DFT results

When tetragonal barium copper fluoride Ba$_2$CuF$_6$ (space group No. 139) is calculated with DFT-r2SCAN, the net magnetization is 0.0 μB/atom.
When monoclinic calcium iron oxide Ca$_2$Fe$_9$O$_{13}$ (space group No. 12) is calculated with DFT-r2SCAN, the net magnetization is 0.0 μB/atom.
When rhombohedral manganese platinum selenide MnPt$_3$Se$_8$ (space group No. 166) is calculated with r2SCAN+rVV10, the net magnetization is 0.0 μB/atom.
We ran r2SCAN+rVV10 on tetragonal lanthanum iron boride LaFeB (space group No. 129) and found that its net magnetization is 0.0 μB/atom.
We ran DFT-r2SCAN on tetragonal manganese phosphide Mn$_3$P (space group No. 82) and found that its net magnetization is 0.0 μB/atom.
When NiIrO4 (space group I41md) is calculated with DFT-r2SCAN, the net magnetization is 0.2 μB/atom.
When orthorhombic cesium copper uranium telluride CsCuUTe$_3$ (space group No. 63) is calculated with r2SCAN+rVV10, the net magnetization is 0.0 μB/atom.
We ran DFT-r2SCAN on YMn7O12 (space group Im-3) and found that its net magnetization is 1.4 μB/atom.
We ran r2SCAN+U on rhombohedral strontium nickel rhodium oxide Sr$_3$NiRhO$_6$ (space group No. 167) and found that its net magnetization is 0.1 μB/atom.
We ran DFT-r2SCAN on rhombohedral gadolinium aluminum oxide GdAlO$_3$ (space group No. 167) and found that its net magnetization is 0.0 μB/atom.
When orthorhombic tantalum iron arsenide TaFeAs (space group No. 62) is calculated with DFT-r2SCAN, the net magnetization is 0.0 μB/atom.
We ran r2SCAN+rVV10 on monoclinic GdSbBr$_6$ (space group No. 5) and found that its net magnetization is 0.9 μB/atom.